Simulation summary

At the r2SCAN on r2SCAN+rVV10 geometries level, one triplet O2 molecule in hydrogenated amorphous silicon nitride (SiN:H) with 20% H (modelled as Si44N62H26) (remark: not checked against measurements; the glass is a bond-switching model; the search can miss sites where the gas takes an electron or reacts; for the intact gas, which may also react with the glass; may be too low, as a cell with no path isn't counted; in some cells the gas is partly an ion, which semilocal DFT favours, or some of the gas's spin passes to the glass) shows an overall permeation barrier along the optimal minimum-energy path (MEP) through the glass, referenced to the isolated gas species (4-cell median) of 2.15 eV and an energy barrier for diffusion along the easiest path through the glass (highest point minus lowest-energy site, median of 4 supercells) of 1.84 eV.
According to r2SCAN on r2SCAN+rVV10 geometries, one HF molecule in hydrogenated amorphous silicon carbon nitride (SiCN:H) with 21 at.% H (model composition Si46N32C26H28) (passing through a ring of 9 Si, 4 C and 5 N at one cell's bottleneck, centered 1.35 Å from the nearest atom of the glass before gas insertion, closest approach H to H 1.80 Å) (remark: not checked against measurements; the glass is a bond-switching model; for the intact gas, which may also react with the glass) has a permeation activation energy EP (maximum along the most favorable pathway through the glass, measured from the free gas) of 1.05 eV and a diffusion barrier (highest point on the lowest-barrier path through the glass, relative to the lowest-energy site) of 1.65 eV.
At the PBE0-D3(BJ) on r2SCAN+rVV10 geometries level, one He atom in fluorosilicate glass (SiOF) with 7 atomic percent fluorine (model composition Si36F8O68) (at one supercell's bottleneck, ringed by 7 Si and 7 O atoms and centred 2.1 Å from the nearest atom of the empty host, with a closest He–O contact of 2.37 Å) (remark: not checked against measurements; the glass is a bond-switching model) shows a permeation activation energy EP (maximum along the most favorable pathway through the glass, measured from the free gas) of 0.18 eV and a diffusion barrier (highest point on the lowest-barrier path through the glass, relative to the lowest-energy site) of 0.23 eV.
According to r2SCAN+rVV10, one NH3 molecule in a-C:H (36 at.% H, C96H54) (one simulation cell's bottleneck, ring of 26 C atoms, centered 1.48 Å from the closest atom of the pristine glass, closest contact N···H = 1.78 Å) (remark: not checked against measurements; the glass is a bond-switching model; for the intact gas, which may also react with the glass) has a permeation activation energy EP (maximum along the most favorable pathway through the glass, measured from the free gas) of 2.36 eV, a diffusion barrier (highest point on the lowest-barrier path through the glass, relative to the lowest-energy site) of 2.84 eV and a ZPE correction to the activation energy of permeation of 0.17 eV.
At the r2SCAN+rVV10 level, one H2 molecule in amorphous sp²-bonded BN (at one cell's bottleneck, centred 1.6 Å from the nearest atom of the undisturbed glass, closest contact H to N 1.50 Å) (remark: not checked against measurements; the glass is a bond-switching model; for the intact gas, which may also react with the glass; the gas reacts beyond the saddle) shows a permeation activation energy EP (maximum along the most favorable pathway through the glass, measured from the free gas) of 2.21 eV, a diffusion barrier (highest point on the lowest-barrier path through the glass, relative to the lowest-energy site) of 2.38 eV and a ZPE correction to the activation energy of permeation of 0.19 eV.
At the rev-vdW-DF2 on r2SCAN+rVV10 geometries level, one Xe atom in SiO2 with an amorphous structure (at one supercell's bottleneck, ringed by 9 Si and 9 O atoms and centred 2.21 Å from the nearest atom of the empty host, with a closest Xe–O contact of 2.81 Å) (remark: not checked against measurements; a learned potential made the glass) shows a permeation activation energy EP (maximum along the most favorable pathway through the glass, measured from the free gas) of 2.47 eV and a diffusion barrier (highest point on the lowest-barrier path through the glass, relative to the lowest-energy site) of 2.90 eV.
According to PBE0-D3(BJ) on r2SCAN+rVV10 geometries, one HF molecule in hydrogenated amorphous silicon carbonitride (SiCN:H) with 39% H (modelled as Si36N22C28H54) (at one cell's bottleneck, in a ring of 13 Si, 10 C and 3 N atoms, centred 2 Å from the nearest atom of the undisturbed glass, closest contact H to H 1.58 Å) (remark: not checked against measurements; the glass is a bond-switching model; for the intact gas, which may also react with the glass) has a permeation activation energy EP (maximum along the most favorable pathway through the glass, measured from the free gas) of 0.06 eV and a diffusion barrier (highest point on the lowest-barrier path through the glass, relative to the lowest-energy site) of 0.73 eV.
At the r2SCAN+rVV10 level, one CO2 molecule in amorphous SiOCN with 11% H (modelled as Si40O40N18C10H14) (at one cell's bottleneck, in a ring of 11 Si, 1 C, 3 N and 7 O atoms, centred 2.17 Å from the nearest atom of the undisturbed glass, closest contact C to H 2.32 Å) (remark: not checked against measurements; the glass is a bond-switching model; for the intact gas, which may also react with the glass) shows a permeation activation energy EP (maximum along the most favorable pathway through the glass, measured from the free gas) of -0.05 eV, a diffusion barrier (highest point on the lowest-barrier path through the glass, relative to the lowest-energy site) of 0.48 eV and a ZPE correction to the activation energy of permeation of 0.03 eV.
According to r2SCAN+rVV10, one H2O molecule in amorphous SiBCN with 8% H (modelled as Si28B24N54C8H10) (at one cell's bottleneck, in a ring of 4 Si, 5 B and 9 N atoms, centred 1.78 Å from the nearest atom of the undisturbed glass, closest contact O to H 1.86 Å) (remark: not checked against measurements; the glass is a bond-switching model; for the intact gas, which may also react with the glass; a lower path may be missing) has a permeation activation energy EP (maximum along the most favorable pathway through the glass, measured from the free gas) of -0.19 eV, a diffusion barrier (highest point on the lowest-barrier path through the glass, relative to the lowest-energy site) of 0.73 eV and a ZPE correction to the activation energy of permeation of 0.09 eV.
According to PBE0-D3(BJ) on r2SCAN+rVV10 geometries, one Xe atom in porous OSG (SiCOH) with CH3/Si = 2/3 (Si27C18O45H54 cell) (at one supercell's bottleneck, with a closest Xe–H contact of 3.35 Å and its centre 2.98 Å from the nearest atom of the empty host) (remark: not checked against measurements; the glass is a bond-switching model) has a permeation activation energy EP (maximum along the most favorable pathway through the glass, measured from the free gas) of -0.21 eV and a diffusion barrier (highest point on the lowest-barrier path through the glass, relative to the lowest-energy site) of 0.08 eV.
At the rev-vdW-DF2 on r2SCAN+rVV10 geometries level, one Ne atom in TiO2 with an amorphous structure (at one supercell's bottleneck, ringed by 5 Ti and 5 O atoms and centred 1.79 Å from the nearest atom of the empty host, with a closest Ne–O contact of 2.18 Å) (remark: not checked against measurements; a learned potential made the glass) shows a permeation activation energy EP (maximum along the most favorable pathway through the glass, measured from the free gas) of 2.14 eV and a diffusion barrier (highest point on the lowest-barrier path through the glass, relative to the lowest-energy site) of 1.74 eV.
At the r2SCAN+rVV10 level, one NH3 molecule in hydrogenated a-SiC containing 42 atom % H (Si40C44H60 supercell) (at the bottleneck of one simulation cell, in a ring of 9 Si and 9 C, centered 1.17 Å from the nearest atom of the unperturbed glass, shortest contact H–H 1.51 Å) (remark: not checked against measurements; the glass is a bond-switching model; a lower path may be missing) shows a permeation activation energy EP (maximum along the most favorable pathway through the glass, measured from the free gas) of 1.69 eV, a diffusion barrier (highest point on the lowest-barrier path through the glass, relative to the lowest-energy site) of 1.96 eV and a ZPE correction to the activation energy of permeation of 0.12 eV.
According to r2SCAN+rVV10, one CO2 molecule in Si4O5N2 with an amorphous structure (one simulation cell's bottleneck, Si7N3O4 ring, centered 2.2 Å from the closest atom of the pristine glass, closest contact O···O = 2.42 Å) (remark: not checked against measurements; a learned potential made the glass; for the intact gas, which may also react with the glass) has a permeation activation energy EP (maximum along the most favorable pathway through the glass, measured from the free gas) of 2.51 eV, a diffusion barrier (highest point on the lowest-barrier path through the glass, relative to the lowest-energy site) of 2.97 eV and a ZPE correction to the activation energy of permeation of 0.06 eV.
At the rev-vdW-DF2 on r2SCAN+rVV10 geometries level, one H2 molecule in TiSi2O6 with an amorphous structure (remark: not checked against measurements; a learned potential made the glass) shows an overall permeation barrier along the optimal minimum-energy path (MEP) through the glass, referenced to the isolated gas species (5-cell median) of 0.43 eV.
At the r2SCAN on r2SCAN+rVV10 geometries level, one triplet O2 molecule in Al2SiO5 with an amorphous structure (at one cell's bottleneck, in a ring of 2 Al, 3 Si and 5 O atoms, centred 1.64 Å from the nearest atom of the undisturbed glass, closest contact O to Al 2.01 Å) (remark: not checked against measurements; a learned potential made the glass; the search can miss sites where the gas takes an electron or reacts) shows a permeation activation energy EP (maximum along the most favorable pathway through the glass, measured from the free gas) of 2.83 eV and a diffusion barrier (highest point on the lowest-barrier path through the glass, relative to the lowest-energy site) of 2.06 eV.
According to r2SCAN+rVV10, one CO2 molecule in methylated silica glass (SiCOH) with equal numbers of methyl groups and Si atoms (simulation cell Si22C22O33H66) (remark: not checked against measurements; the glass is a bond-switching model; in some cells a lower path may be missing, or one of the path's saddles is unconfirmed, so the barrier may be too low, or the gas only turns or shifts at the saddle) has an overall permeation barrier along the optimal minimum-energy path (MEP) through the glass, referenced to the isolated gas species (5-cell median) of 0.01 eV, a permeation barrier height ΔE‡ + ΔZPE (highest point of the easiest path through the glass minus the free gas, median of 5 cells) of 0.03 eV, an energy barrier for diffusion along the easiest path through the glass (highest point minus lowest-energy site, median of 5 supercells) of 0.42 eV and an E_diff incl. ZPE (top of easiest path through the glass vs. lowest site, median of 5 cells) of 0.41 eV.
At the rev-vdW-DF2 on r2SCAN+rVV10 geometries level, one HF molecule in organosilicate glass (SiCOH) with CH3/Si = 1/3 (Si30C10O55H30 model) (at one supercell's bottleneck, with a closest F–H contact of 2.10 Å and its centre 1.83 Å from the nearest atom of the empty host) (remark: not checked against measurements; the glass is a bond-switching model; the gas only turns or shifts at the saddle; a lower path may be missing) shows a permeation activation energy EP (maximum along the most favorable pathway through the glass, measured from the free gas) of 0.00 eV and a diffusion barrier (highest point on the lowest-barrier path through the glass, relative to the lowest-energy site) of 0.45 eV.
At the r2SCAN on r2SCAN+rVV10 geometries level, one Cl2 molecule in organosilicate glass (SiCOH) with CH2 as a quarter of its bridges (modelled as Si32C16O48H32) (remark: not checked against measurements; the glass is a bond-switching model; for the intact gas, which may also react with the glass; may be too low, as a cell with no path isn't counted; in some cells one of the path's saddles is unconfirmed, so the barrier may be too low) shows an overall permeation barrier along the optimal minimum-energy path (MEP) through the glass, referenced to the isolated gas species (2-cell median) of 2.76 eV and an energy barrier for diffusion along the easiest path through the glass (highest point minus lowest-energy site, median of 2 supercells) of 2.91 eV.
At the r2SCAN+rVV10 level, one CO molecule in amorphous SiO2 with one OH group per six Si atoms (Si36O75H6 model) (in one cell's bottleneck window, ringed by 12 silicon and 12 oxygen atoms, centered 0.5 Å from the nearest atom of the unperturbed matrix, closest approach 2.50 Å between carbon and hydrogen) (remark: not checked against measurements; the glass is a bond-switching model; the top is approximate, as no saddle converged) shows a permeation activation energy EP (maximum along the most favorable pathway through the glass, measured from the free gas) of 0.59 eV, a diffusion barrier (highest point on the lowest-barrier path through the glass, relative to the lowest-energy site) of 0.93 eV and a ZPE correction to the activation energy of permeation of 0.04 eV.
At the rev-vdW-DF2 on r2SCAN+rVV10 geometries level, one HF molecule in amorphous Si-O-C network in which 9% of the atoms are C and none are H (model stoichiometry Si42C10O64) (at one supercell's bottleneck, ringed by 7 Si and 7 O atoms and centred 2.3 Å from the nearest atom of the empty host, with a closest H–O contact of 1.57 Å) (remark: not checked against measurements; the glass is a bond-switching model; for the intact gas, which may also react with the glass) shows a permeation activation energy EP (maximum along the most favorable pathway through the glass, measured from the free gas) of 0.07 eV and a diffusion barrier (highest point on the lowest-barrier path through the glass, relative to the lowest-energy site) of 0.51 eV.
According to PBE0-D3(BJ) on r2SCAN+rVV10 geometries, one H2 molecule in amorphous Si3N4 (remark: not checked against measurements; a learned potential made the glass; for the intact gas, which may also react with the glass; in some cells the gas reacts beyond the saddle) has an overall permeation barrier along the optimal minimum-energy path (MEP) through the glass, referenced to the isolated gas species (5-cell median) of 2.52 eV and an energy barrier for diffusion along the easiest path through the glass (highest point minus lowest-energy site, median of 5 supercells) of 2.58 eV.
According to r2SCAN+rVV10, one Ar atom in GeS2 with an amorphous structure (remark: not checked against measurements; a learned potential made the glass; in some cells the top is approximate, as no saddle converged, or what the saddle joins is unconfirmed, or the barrier is only a lower bound for its path) has an overall permeation barrier along the optimal minimum-energy path (MEP) through the glass, referenced to the isolated gas species (5-cell median) of 0.56 eV, a permeation barrier height ΔE‡ + ΔZPE (highest point of the easiest path through the glass minus the free gas, median of 5 cells) of 0.58 eV, an energy barrier for diffusion along the easiest path through the glass (highest point minus lowest-energy site, median of 5 supercells) of 0.78 eV and an E_diff incl. ZPE (top of easiest path through the glass vs. lowest site, median of 5 cells) of 0.79 eV.
At the rev-vdW-DF2 on r2SCAN+rVV10 geometries level, one CO molecule in borophosphosilicate glass (BPSG) with 3 B and 2 P atoms per 14 Si atoms (Si28B6P4O75 cell) (bottleneck of one cell, ring = 7 Si + 2 B + 9 O, d(bottleneck center–nearest atom) = 2.34 Å in the unperturbed host, guest–host d_min = 2.61 Å for C···O) (remark: not checked against measurements; the glass is a bond-switching model) shows a permeation activation energy EP (maximum along the most favorable pathway through the glass, measured from the free gas) of 0.51 eV and a diffusion barrier (highest point on the lowest-barrier path through the glass, relative to the lowest-energy site) of 0.76 eV.
At the PBE0-D3(BJ) on r2SCAN+rVV10 geometries level, one He atom in ZrO2 with an amorphous structure (at one supercell's bottleneck, ringed by 4 Zr and 4 O atoms and centred 1.54 Å from the nearest atom of the empty host, with a closest He–O contact of 1.93 Å) (remark: not checked against measurements; a learned potential made the glass; bonds of the glass change) shows a permeation activation energy EP (maximum along the most favorable pathway through the glass, measured from the free gas) of 2.23 eV and a diffusion barrier (highest point on the lowest-barrier path through the glass, relative to the lowest-energy site) of 2.05 eV.